Computed values

HSE06 hybrid DFT gives an arsenic-for-tellurium substitution (As_Te) in zinc-blende HgTe (12.5% As substitution) a computed energy gap between occupied and unoccupied states of 0.000 eV.

HSE06 hybrid DFT predicts that As2 Ba1 Ge1 [I-42d, No. 122] has an enthalpy of formation of -0.68 eV/atom.

HSE06 hybrid DFT gives Ga2 In2 S3 Te1 [Pm, No. 6] a computed widest DOS gap near the Fermi level E_F of 1.665 eV and a computed energy gap between occupied and unoccupied states of 1.665 eV.

PET-OMat-S (machine-learned potential) predicts that the (100) facet of Ce1 Ge1 Ti1 [I4/mmm, No. 139] (thickness t = 8.0 Å) has a specific surface energy of 1.18 J m-2.

MACE-MPA-0 (machine-learned potential) predicts that In3 O2 Y6 [I4/mmm, No. 139] has an enthalpy of formation of -1.36 eV/atom.

r2SCAN meta-GGA predicts that the (101) surface of NbSiSb [P4/nmm] (13.3 Å film) has a work function Φ of 4.79 eV.

r2SCAN meta-GGA predicts that a neutral nickel vacancy (V_Ni) in Co1 Ni2 Si4 Ti2 [P-3m1, No. 164] (simulation box of 36 atoms) has a mean density of states in a window of roughly ±0.4 eV centred on E_F of 0.473 states/eV per atom.

BEEF-vdW predicts that a lithium-for-gallium substitution (Li_Ga) in Al7 Ga1 Sr2 [P-4m2, No. 115] (substituted fraction x = 1/4) has a mean density of states in a window of roughly ±0.4 eV centred on E_F of 0.267 states/eV per atom.

r2SCAN meta-GGA gives Bi substituting for P in RbK2P [Fm-3m] (1 in 8) a substitutional energy of -0.52 eV.

r2SCAN meta-GGA gives a (001)-oriented film of Ba3 Sr1 (parent-cubic {110} orientation, thickness of about 14 Å, with replacement of the outermost barium by mercury) a work function Φ of 2.65 eV.

DFT (PBEsol) predicts that Cu3Sn [P63/mmc] has a mean density of states in a window of roughly ±0.2 eV centred on E_F of 0.259 states/eV per atom.

TM predicts that a lithium-for-gallium substitution (Li_Ga) in Al3 Ba3 Ga2 [P63/mmc, No. 194] (substituted fraction x = 1/8) has a mean density of states in a window of roughly ±0.4 eV centred on E_F of 0.504 states/eV per atom.

r2SCAN meta-GGA gives a neutral gallium vacancy (V_Ga) (site 1 of 3) in Al4 As1 Ga3 P6 [Cm, No. 8] (simulation box of 28 atoms) (remark: doubtful: the moment doesn't fit the electron count, so bands are partly filled on this k-mesh) a M_tot per cell of 2.185 μB and a maximum local spin moment of 0.397 μB.

SevenNet-l3i5 (machine-learned potential) predicts that a neutral potassium vacancy (V_K) (site 1 of 3) in Bi1 K3 O4 [P-1, No. 2] (relative to the pure elements, supercell of 32 atoms) has a formation enthalpy of 3.03 eV.

DFT (PBEsol) predicts that Sc2TaNbO8 [I-4] has an ε(0) of 48.0.

r2SCAN meta-GGA gives La2 Nb1 O8 Ta1 [P2, No. 3] a lattice parameter a of 5.311 Å, a b of 5.710 Å and a c lattice constant of 5.487 Å.

r2SCAN+rVV10 predicts that In5 Ni1 Rh4 [P4/mmm, No. 123] has a V/N of 16.0 A^3/atom.

DFT (PBEsol) predicts that a neutral strontium vacancy (V_Sr) in Au4 Pd2 Sr1 [I4/mmm, No. 139] (simulation box of 28 atoms) has a mean density of states in a window of roughly ±0.4 eV centred on E_F of 0.452 states/eV per atom.

DFT (PBEsol) gives a silver-for-platinum substitution (Ag_Pt) (next to 3 Al and 6 Hf) in Al1 Hf1 Pt1 [P-62m, No. 189] (substituted fraction x = 1/9) a mean density of states in a window of roughly ±0.4 eV centred on E_F of 0.389 states/eV per atom.

WC gives the (11-20) facet of Ag1 Cu1 Sr1 [P-6m2, No. 187] (thickness t = 13.4 Å) a mean density of states in a window of roughly ±0.2 eV centred on E_F of 0.385 states/eV per atom.

DFT (PBEsol) gives a neutral fluorine vacancy (V_F) in rorisite (CaFCl) [P4/nmm, No. 129] ((001)-oriented, in-plane biaxial strain of +1.2%, supercell size 24 atoms) a M_tot per cell of 1 μB and a maximum local spin moment of 0.045 μB.

r2SCAN+D3(BJ) gives a neutral chlorine-on-bromine antisite (Cl_Br) (site 1 of 2) in Br2 Cl2 Re1 [Immm, No. 71] (simulation box of 30 atoms) a M_tot per cell of 0.000 μB and a maximum local spin moment of 1.210 μB.

optPBE-vdW predicts that a chlorine-for-tellurium substitution (Cl_Te) in Hf5 Te4 [I4/m, No. 87] (substituted fraction x = 1/12) has a mean density of states in a window of roughly ±0.4 eV centred on E_F of 0.571 states/eV per atom.

PET-MAD-S 1.6 (machine-learned potential) gives At5 K4 Na1 [R-3m, No. 166] a lowest Γ-point phonon frequency excluding acoustic modes (imaginary reported as negative) of 19.02 cm⁻¹.